Computed values

Compound & System & Method & Remark & Work function of the bare surface [eV] \\
\hline
clean rhenium (0001) surface & ordered monolayer of the phosphonic acid C8H19O3P (R-PO(OH)2 → RPO3H* + ½ H2, R = octyl), 1-molecule cell, 3.81 molecules/nm² & optB88-vdW on rev-vdW-DF2 geometries & not checked against measurements; noisy by about 0.05 eV & 5.26 \\
clean iridium (111) surface & ordered monolayer of the phosphonic acid C11H25O4P (R-PO(OH)2 → RPO3H* + ½ H2, R = 11-hydroxyundecyl), 1-molecule cell, 3.93 molecules/nm² & r²SCAN+rVV10 on rev-vdW-DF2 geometries & not checked against measurements & 5.63 \\
clean nickel (111) surface & ordered monolayer of the thiol C11H24S (R-SH → RS* + ½ H2, R = undecyl), 1-molecule cell, 4.81 molecules/nm² & optB88-vdW on rev-vdW-DF2 geometries & not checked against measurements; noisy by about 0.05 eV & 5.39 \\
clean rhodium (111) surface & ordered monolayer of the thiol C12H23F3S (R-SH → RS* + ½ H2, R = 12,12,12-trifluorododecyl), 1-molecule cell, 3.22 molecules/nm² & optB88-vdW on rev-vdW-DF2 geometries & not checked against measurements; noisy by about 0.05 eV & 5.47 \\
bare (110) surface of NiAl & ordered monolayer of the carboxylic acid C3H6O2 (R-COOH → RCOO* + ½ H2, R = ethyl), 1-molecule cell, 4.33 molecules/nm² & optB88-vdW on rev-vdW-DF2 geometries & not checked against measurements; noisy by about 0.05 eV & 4.91 \\
clean aluminum (111) surface & ordered monolayer of the phosphonic acid C12H11O3P (R-PO(OH)2 → RPO3H* + ½ H2, R = biphenyl-4-yl), 2-molecule cell, 4.15 molecules/nm² & BEEF-vdW on rev-vdW-DF2 geometries & not checked against measurements & 4.28 \\
clean platinum (111) surface & ordered monolayer of the phosphonic acid C6H7O3P (R-PO(OH)2 → RPO3H* + ½ H2, R = phenyl), 2-molecule cell, 5 molecules/nm² & BEEF-vdW on rev-vdW-DF2 geometries & not checked against measurements & 5.91 \\
clean tungsten (110) surface & ordered monolayer of C6H6O (R-OH → RO* + ½ H2, R = phenyl), 2-molecule cell, 4.72 molecules/nm² & BEEF-vdW on rev-vdW-DF2 geometries & not checked against measurements & 5.07 \\
clean silver (111) surface & ordered monolayer of the sulfonic acid C12H26O3S (R-SO3H → RSO3* + ½ H2, R = dodecyl), 1-molecule cell, 4.63 molecules/nm² & optB88-vdW on rev-vdW-DF2 geometries & not checked against measurements; noisy by about 0.05 eV & 4.80 \\
bare (110) surface of RuO$_2$ & ordered monolayer of the alcohol C12H26O (R-OH → RO* + H*, R = dodecyl, H* on a surface anion), 2-molecule cell, 5.1 molecules/nm² & r²SCAN+rVV10 on rev-vdW-DF2 geometries & not checked against measurements; r2SCAN+rVV10's magnetism here may be an artefact & 5.61 \\
clean tantalum (110) surface & ordered monolayer of the phosphonic acid C6H6F9O3P (R-PO(OH)2 → RPO3H* + ½ H2, R = 1H,1H,2H,2H-perfluorohexyl), 1-molecule cell, 2.61 molecules/nm² & optB88-vdW on rev-vdW-DF2 geometries & not checked against measurements; noisy by about 0.05 eV & 4.99 \\
clean titanium (0001) surface & ordered monolayer of the carboxylic acid C11H5F17O2 (R-COOH → RCOO* + ½ H2, R = 1H,1H,2H,2H-perfluorodecyl), 1-molecule cell, 2.69 molecules/nm² & optB88-vdW on rev-vdW-DF2 geometries & not checked against measurements; r2SCAN+rVV10's magnetism here may be an artefact; noisy by about 0.05 eV & 4.58 \\
bare (110) surface of RuAl & ordered monolayer of the alcohol C12H26O (R-OH → RO* + ½ H2, R = dodecyl), 2-molecule cell, 3.19 molecules/nm² & optB88-vdW on rev-vdW-DF2 geometries & not checked against measurements; r2SCAN+rVV10's magnetism here may be an artefact; noisy by about 0.05 eV & 4.92 \\
clean copper (100) surface & ordered monolayer of the alcohol C10H5F17O (R-OH → RO* + ½ H2, R = 1H,1H,2H,2H-perfluorodecyl), 1-molecule cell, 3.16 molecules/nm² & optB88-vdW on rev-vdW-DF2 geometries & not checked against measurements; noisy by about 0.05 eV & 4.87 \\
bare CoSi2(111), ending in a Si-Co-Si trilayer & ordered monolayer of the carboxylic acid C11H5F17O2 (R-COOH → RCOO* + ½ H2, R = 1H,1H,2H,2H-perfluorodecyl), 2-molecule cell, 3.28 molecules/nm² & optB88-vdW on rev-vdW-DF2 geometries & not checked against measurements; noisy by about 0.05 eV & 5.32 \\
uncoated θ-TaN(0001) whose outermost layer is Ta & ordered monolayer of the phosphonic acid C10H6F17O3P (R-PO(OH)2 → RPO3H* + ½ H2, R = 1H,1H,2H,2H-perfluorodecyl), 1-molecule cell, 3.36 molecules/nm² & rev-vdW-DF2 & not checked against measurements & 5.30 \\